Simulation summary

We ran PBEsol ΔSCF on r2SCAN+rVV10 geometries on an In atom (in C10H14InO4; bonded to 4 O, and to 2 O of the surface) of the adsorbed product of the step O-H* + In(acac)3 → O-In(acac)2* + Hacac on amorphous InGaZnO4 bearing 6.9 OH groups per square nanometer (areal coverage of 0.86 per square nanometer) (remark: not checked against measurements; one small patch, and a learned potential made the glass; the surface is metastable, as it has a lower form; the product may have lower forms) and found that its core-level In 3d5/2 binding-energy shift (relative to In bonded to 6 O in gaseous In(acac)3) is -0.36 eV.